fluorinated monoclinic HfO2(001), with 7.6 bridging F per nm², then modified (added HF: 0.9 per nm²), recoil ejection of F from the surface, F recoil perpendicular to and away from the surface, outermost site, 1 F–Hf surface bond, cell area 1.06 nm², 0 K
functional: r2SCAN molecular dynamics
remark: not checked against measurements; the fragment may still share charge with the slab where its flight was stopped
residual outward Ek of escaped F (est., E_recoil = 8.155 eV): 0.13 eV

hafnium zirconium oxide (HfZrO4) in Pc, tantalum substituting for hafnium (Ta_Hf), net magnetization 1 μB (q = 0), 2 μB (q = -1)
functional: HSE06 + one-dimensional multiphonon theory
remark: such values missed their lab check badly, and real capture can be far faster
electron trapping cross-section at 300 K, direct multiphonon mechanism, trap charge 0 before capture: 4.4e-15 cm²
electron trapping cross-section at 150 K, direct multiphonon mechanism, trap charge 0 before capture: 6.5e-15 cm²
electron trapping cross-section at 450 K, direct multiphonon mechanism, trap charge 0 before capture: 3.3e-15 cm²
nonradiative electron capture coefficient at 300 K, direct multiphonon emission, for a center initially in charge state 0: 3.8e-08 cm³/s
local Arrhenius activation energy of the electron-capture cross-section σn at about 300 K, trap charge 0 before capture: -0.02 eV

amorphous gallium-zinc oxide (5:1 Ga:Zn), Ga atom (bonded to 4 O; 2.89 Å from the defect) at an O vacancy holding one H (charge +1; as H on metal; the missing O was bonded to 3 Ga; nearest metals Ga at 1.9 Å, Ga at 2.0 Å, Ga at 2.1 Å, Ga at 3.0 Å and Ga at 3.5 Å)
functional: LAK on r2SCAN geometries
remark: such values missed their lab check; a learned potential made the glass; the sign means little, as η is near 1
⁷¹Ga quadrupole coupling C_Q (eQV_zz/h): 8.5 MHz

bare TiN(100), N atom (in C10H24N3W; bonded to C and W) of the adsorbed product of the step W(NtBu)2(NMe2)2 → W(NtBu)2(NMe2)* + NMe2*, coverage 0.86 per nm²
functional: PBEsol ΔSCF on r2SCAN+rVV10 geometries
remark: its lab check passed, but had no case like this; the product may have lower forms
N 1s core-level binding energy (CLBE, Fermi-level reference, aligned to one measured peak): 397.60 eV
N 1s core-level shift with respect to the substrate line: 0.17 eV

hydroxylated β-Ga2O3(010) surface (initially 5.8 terminal OH nm⁻² and 5.8 bridging OH nm⁻²) at an adsorbed HF coverage of 5.8 nm⁻², removal of one surface atom as H2O(g), 1.37 nm² surface cell
functional: HSE06//r2SCAN+rVV10
remark: not checked against measurements; an upper bound; the starting surface has a lower form
energy cost of removal at the easiest site found, with any ligands abstracted from the surface: 0.76 eV

amorphous indium-zinc oxide (1:2 In:Zn), metal with a share of the trapped electrons at interstitial H (charge -1; with two electrons trapped on metals)
functional: HSE06 on r2SCAN geometries
remark: such values missed their lab check; a learned potential made the glass; most sites may ionize in a larger cell; most sites include a lasting rearrangement of the glass; most sites are probably less stable than at charge +1
mean absolute ⁶⁷Zn quadrupolar coupling constant C_Q over 16 sites where that atom is Zn: 20.2 MHz
smallest magnitude of C_Q = e²qQ/h for ⁶⁷Zn among 16 sites where the species is Zn: 11.5 MHz
maximum magnitude of the ⁶⁷Zn quadrupolar coupling constant C_Q over 16 sites where that atom is Zn: 42.4 MHz
1σ width of the distribution of zinc-67 quadrupolar coupling (C_Q) magnitudes over 16 Zn sites: 7.3 MHz

N on O's site near the interface of SiO2 on the polar faces of GaN, 2.0 Å into the amorphous SiO2 from interface 2, the N face, (000-1), of GaN against SiO2, at a site bonded to 1 Ga + 1 Si
functional: hybrid DFT (HSE06)
remark: one site in one model
net spin magnetic moment in charge state +2: 1 Bohr magnetons
shortest bond length of the N atom, to O, charge state +2: 1.330 Å
atomic charge of N in the intrinsic atomic orbital basis, charge state +2: -0.29 e
Hirshfeld spin population of the most spin-polarized atom, N, charge state +2: 0.57 Bohr magnetons

theta-Al2O3, silicon substituting for aluminum (Si_Al), charge 0, spin 1/2, on the Al site with 4 O at a mean 1.77 Å, about C1 symmetry, nucleus: O with 3 Al at 1.77 to 1.85 Å, 3.22 Å from the atom with the most spin
functional: hybrid DFT (HSE06)
remark: this charge is never the stable one
¹⁷O principal hyperfine coupling constant (smallest in magnitude): -41.6 MHz
intermediate-magnitude principal value of the ¹⁷O hyperfine tensor: -41.8 MHz
largest-magnitude principal value of the ¹⁷O hyperfine tensor: -53.4 MHz
core-polarization contribution to the ¹⁷O isotropic hyperfine coupling constant: 2.15 MHz

one Br atom on unsupported pristine single-layer graphene, in the landing configuration
functional: RPBE-D3(0) on r2SCAN+rVV10 geometries
remark: the spin state depends on the k-mesh
total magnetic moment: 0.75 Bohr magnetons

bimolecular gas-phase exchange HfH2Cl2 + SiH4 → HfH3Cl + SiH3Cl
functional: transition-state theory with Eckart tunneling on ωB97M-V//ωB97X-D3(BJ)
remark: not checked against measurements
common logarithm of the limiting high-pressure reaction probability per collision at 100 °C: -19.8
common logarithm of the limiting high-pressure reaction probability per collision at 200 °C: -16.6
common logarithm of the limiting high-pressure reaction probability per collision at 300 °C: -14.5
common logarithm of the limiting high-pressure reaction probability per collision at 400 °C: -13.0

Si(100)-(2×1), with one H on each dimer atom, etch step (*Si)2SiI2 → the surface without it + SiI2(g) (SiI2 leaving; once the site has reacted with 1 HI), 1.18 nm² cell
functional: r2SCAN+rVV10
zero-point correction to the reaction energy to the separated products: -0.08 eV

Al(CH3)3 adsorbed on Pt(111)
functional: detailed balance with unit sticking on rev-vdW-DF2
remark: this method missed its lab check on binding energies; a bond is so stretched that an adsorbate may be little more than its pieces
log10 of the desorption rate constant in s⁻¹ at 200 °C: -9.2
log10 of the desorption rate constant in s⁻¹ at 300 °C: -4.4
log10 of the desorption rate constant in s⁻¹ at 400 °C: -1.0

hydroxylated ZnO(10-10) surface of wurtzite with 3.0 terminal OH, 3.0 bridging OH and 3.0 H2O molecules per nm², F atom (in F6Mo; bonded to Mo; one of 3 alike) of reacted MoF6 (turned into F6MoO (with O from the slab, on Zn)), surface coverage 0.75 nm⁻²
functional: r2SCAN ΔSCF on r2SCAN+rVV10 geometries
remark: its lab check passed, but had no case like this; other products may be lower
F 1s core-level binding energy (CLBE, from the surface's pre-adsorption vacuum level, aligned to one measured peak): 689.22 eV

V_O near the Al2O3/GaAs(001) interface (Ga-terminated GaAs), 0.1 Å into the amorphous Al2O3 from interface 2, the lower cation-terminated (001) face of GaAs against Al2O3, at a site bonded to 1 Al + 2 Ga
functional: hybrid DFT (HSE06)
remark: one site in one model; one charge is only metastable; this method missed its lab check
Et − Ev (+1/0), GaAs: -0.25 eV
Ec − E(+1/0), GaAs: 1.49 eV
E(+1/0) − EV, with EV of amorphous Al2O3: 2.52 eV
trap depth below the conduction band of amorphous Al2O3, +1/0 transition: 2.92 eV

the gas-phase ligand exchange V(N(CH3)2)4 + SiH2Cl2 → V(N(CH3)2)3Cl + SiH2ClN(CH3)2
functional: ωB97M-V//ωB97X-D3(BJ)
Eckart transmission coefficient for the highest-energy transition state at 100 °C: 1
Eckart transmission coefficient for the highest-energy transition state at 200 °C: 1
Eckart transmission coefficient for the highest-energy transition state at 300 °C: 1
Eckart transmission coefficient for the highest-energy transition state at 400 °C: 1

V_O with added H near the a-ZrO2/a-Al2O3 interface, 5.2 Å deep in a-Al2O3, measured from interface 1
functional: hybrid DFT (HSE06)
remark: one site in one model; a metastable level; the glass itself may hold the carrier; the passivant doesn't stay bonded at the defect; a nearby site is lower; a lower state of another sort isn't counted; includes a wider rearrangement of the stack; its depth differs with its charge; this method missed its lab check
E(+3/+2) − EV, with EV of amorphous ZrO2: 4.68 eV

molybdenum carbide (MoC) in P-6m2, gallium substituting for molybdenum (Ga_Mo)
functional: DFT (r2SCAN)
QTAIM atomic charge q(Ga): 1.05 e
magnetic moment on the Ga atom: 0 Bohr magnetons
Ω_rel: 0.8 Å^3
closest Ga-C contact: 2.30 Å
closest Ga-Mo contact: 2.77 Å

near-interface H interstitial in Si2N2O/Si(001), distance to interface 2 = 4.5 Å, in a-Si2N2O, CN(N) = 1 at q = +1, CN(N) = 1 at q = -1
functional: hybrid DFT (HSE06)
remark: one site in one model; its rebonding leaves an atom further out short of a bond; the H stays a proton, with its electrons on the stack's own atoms; its depth differs with its charge; this method missed its lab check
spacing of the (q/q−1) and (q+1/q) charge transition levels, U_eff = ε(q/q−1) − ε(q+1/q), at q = 0: -4.68 eV

surface reaction cyclo[CH(SiH)CHCHCHCH]* → (Cp)* + SiH* over the (110) surface of tetragonal MoSi2, Mo/Si-terminated
functional: RPBE//rev-vdW-DF2
remark: not checked against measurements
ΔE of reaction with adsorbates at infinite separation: 0.00 eV

splitting of surface-bound H2O2 into 2 surface-bound OH fragments on the (110) face of molybdenum already carrying 2.9 (CH3)3CN per square nanometer, surface cell area 1.75 nm²
functional: r2SCAN+rVV10//rev-vdW-DF2
remark: the same calculation in rev-vdW-DF2 missed its lab check on clean surfaces' barriers; no saddle, as the path falls straight to the products; a reactant or product has no intact minimum
height of the proposed path's energy maximum above the individually adsorbed products: 5.80 eV
barrier along the proposed path, relative to the gas-phase reactant: -0.77 eV

Al–Sb oxidation by H2O2(aq) in AlSb modeled as the Al(OH)2(H2O)-SbH2 cluster, 3 extra explicit H2O, [etchant] = 1 M, multistep oxidation, not the lowest path found
functional: ωB97M-V/C-PCM//B3LYP-D4
remark: this method missed its lab check; the metal has fewer neighbors than in many solids, so may react far more easily than its film; the metal may hold too few waters; ωB97M-V's barriers on metals are below measured ones
effective activation Gibbs energy at 25 °C (maximum rise above the lowest preceding minimum, reactants included): 51.4 kJ/mol

reduction [SbOF3(OH)2]²⁻ + 2 H⁺ + 2 e⁻ = [SbF3(OH)2]²⁻ + H2O in aqueous solution
functional: PBE0-D3(BJ)/SMD//B3LYP-D4 with 12 explicit outer waters
remark: the method's mean absolute error on like measurements is 0.19 V; a structure keeps a stray imaginary mode
standard reduction potential vs. SHE: 0.60 V

Ga_i near the a-Al2O3/a-InGaZn4O7 interface, 0.2 Å into the amorphous Al2O3 from interface 1, bonded to 4 O at charge +3, bonded to 3 O + 2 Zn at charge +1, Fermi level at the VBM of amorphous InGaZn4O7, against α-Ga
functional: HISS
remark: one site in one model; a hybrid's energy for a metal is a doubtful reference; not checked against measurements
E^f (q = +2): -4.55 eV
E^f (q = +1): -2.12 eV

inward migration of atomic silicon at the (111) surface of palladium, Si coverage 1.7 nm⁻², inward, lowest-energy surface site → lowest-energy site at 2.15–4.3 Å depth
functional: RPBE on rescaled rev-vdW-DF2 geometries
remark: not checked against measurements; the saddle leads to a state with a displaced host atom; not the effective barrier, as the route passes a lower minimum that would trap the atom
transition-state energy relative to the initial state, excluding zero-point energy: 0.45 eV

Co in Fm-3m, bromine interstitial defect (Br_i), FM order, HBr/H2 atmosphere with 1 bar of each gas, with compound formation suppressed
functional: RPBE
remark: not checked against measurements; the small cell strains the interstitial, raising its energy
base-10 logarithm of the solid solubility of bromine at 100 °C in atoms per matrix atom: -93.9
base-10 logarithm of the solid solubility of bromine at 400 °C in atoms per matrix atom: -53.8
base-10 logarithm of the solid solubility of bromine at 800 °C in atoms per matrix atom: -35.0

rupture of the Si–N linkage of the SiF2-NH moiety in a ring-shaped silicon nitride model cluster, SiF2NH(SiH2NH)3, by H3PO4 in water, 3 added explicit waters, c(etchant) = 1 mol/L, along the associative path
functional: LC-ωPBE-D3(BJ)/SMD//B3LYP-D4
remark: this method missed its lab check; ωB97M-V's Si-N barriers are far below those from measured etch rates
effective activation Gibbs energy at 25 °C (maximum rise above the lowest preceding minimum, reactants included): 45.7 kJ/mol
decadic logarithm of the Eyring–Polanyi rate per bond in s⁻¹ at 25 °C with etchant at 1 mol dm⁻³: 4.8

a single W adatom on Al(111) under 1.5% of biaxial tension
functional: transition-state theory on PBEsol
remark: not checked against measurements; the prefactor is assumed, and may be tenfold off
rate constant kex(25 °C) per path for exchange with a surface atom: 4.8e+10 s⁻¹
rate constant kex(100 °C) per path for exchange with a surface atom: 1.6e+11 s⁻¹

Os in P63/mmc, vacancy-assisted calcium migration, occupying the Os lattice site, associated with a missing Os atom
functional: PBEsol on r2SCAN geometries
remark: not checked against measurements
in-plane migration barrier, (001) plane: 3.10 eV
upper bound on the migration barrier for three-dimensional diffusion: 3.27 eV
peak energy of the highest impurity–vacancy exchange step, measured from the most strongly bound impurity–vacancy pair: 0.60 eV
vacancy–solute binding energy, positive for attraction: 0.86 eV

ZrO2 in P42/nmc, In on Zr's site
functional: DFT (r2SCAN)
Δr(In) from the lattice site, q = +1: 0.12 Å

V_Si near the interface of SiO2 on strain-relaxed Si0.25Ge0.75(001), 8.0 Å into Si0.25Ge0.75 from interface 1, local environment 3 Ge + 1 Si
functional: HISS
remark: one site in one model; shallow levels aren't counted; includes a wider rearrangement of the stack; the carrier is trapped on other atoms nearby
thermodynamically stable charge state for EF at the Si0.25Ge0.75 valence band maximum: 1 e
q (EF at Si0.25Ge0.75 CBM): -3 e

gaseous SiCl3(NH3), name: amminetrichlorosilicon
functional: binary-encounter-Bethe (BEB) theory on G0W0 levels//ωB97X-D3(BJ)
remark: not checked against measurements
total ionization cross section at an incident electron energy of 10 eV: 0.241 Å²
total ionization cross section at an incident electron energy of 12 eV: 0.700 Å²
total ionization cross section at an incident electron energy of 15 eV: 3.02 Å²
total ionization cross section at an incident electron energy of 20 eV: 7.13 Å²
total ionization cross section at an incident electron energy of 30 eV: 12.6 Å²
total ionization cross section at an incident electron energy of 50 eV: 16.7 Å²

a free-standing (101) film of 10 cation layers cut from rutile (P42/mnm) GeO2, bare
functional: r2SCAN+rVV10
remark: not checked against measurements; the k-mesh can miss a band edge
ionization energy averaged over both surfaces: 7.77 eV
average electron affinity (EA) of the top and bottom surfaces: 5.54 eV
calculated energy gap (counting any surface states): 2.2 eV